1. Ta$_{12}$K$_{3}$O$_{31}$ in Pm: r2SCAN mean atomic volume 13 Å³ per atom
2. Ag<sub>2</sub>BeSiTe<sub>4</sub> in I-42m: HSEsol net magnetic moment μ 0.0 μ_B/atom
3. sulvanite NbCu$_{3}$S$_{4}$: r2SCAN ΔE$_{f}$ -0.7 eV/atom
4. NdB in Cmcm: time-dependent r2SCAN main EELS peak energy (TDDFT) 14.2 eV
5. VTiCrTe$_{4}$ in Cm: r2SCAN mean atomic volume 25 Å³ per atom
6. AlPt$_{3}$Ca$_{3}$ in Cmcm: r2SCAN mean atomic volume 22 Å³ per atom
7. TaNbO4 in I41/a: DD-r2SCANH with spin-orbit coupling DD-r²SCANH direct–fundamental gap difference E$_{g}$,dir − E$_{g}$ 0.10 eV
8. shirokshinite (Mg$_{2}$NaKSi$_{4}$O$_{10}$F$_{2}$): HSE06 calculated minimum vertical gap between the valence and conduction bands 7.27 eV